r2SCAN+rVV10 predicts that Si3H8 adsorbed on methylated amorphous SiO2 with 2.8 Si-CH3/nm² and 1.4 OH/nm² (model of SiOCH) (A = 1.45 nm² per cell) (remark: not checked against measurements; one patch of a glass that a learned potential made; the slab may have a lower form) has an energy change on adsorption of the intact molecule (negative if bound) of -0.48 eV.